First-principles data

Formula, Space group, System, Functional, Remark, top zone-centre optical mode [cm-1]
Cd₂Zn₃, P3̄m1, -, PET-MAD-S 1.6 (machine-learned potential), without LO-TO splitting, 192
MgZr₃N, Pmmm, -2.4% axial strain in the [100] direction, PBEsol, without LO-TO splitting, 606
Cs2SN2, R-3m, -, AM05, without LO-TO splitting, 2086
MgLu₃O, Pm3̄m, -, rev-vdW-DF2, without LO-TO splitting, 372